Simulation summary

Task: estimate the PBEsol ΔSCF on r2SCAN+rVV10 geometries result for a surface Co atom (bonded to 9 Co, and to Cl of the adsorbate; 0.1 Å above the adsorbate-free surface's top heavy atom; one of 4 alike) beside intact adsorbed WCl5 on bare Co(0001) (coverage 1.19 per nm²) (remark: its lab check passed, but had no case like this; about the mean of a spin-split line).
Answer: core-level Co 2p3/2 binding-energy shift (relative to the substrate's own line) -0.24 eV